Calculated properties

compound	space group	case	method	shortest bromine-tungsten distance [Å]	separation of the bromine atom from the closest ideal Br-neighboring tungsten lattice site [Å]
W	Pm-3n, cubic	interstitial bromine (Br_i), most stable site, Br next to 5 W	DFT (r2SCAN)	2.30	1.79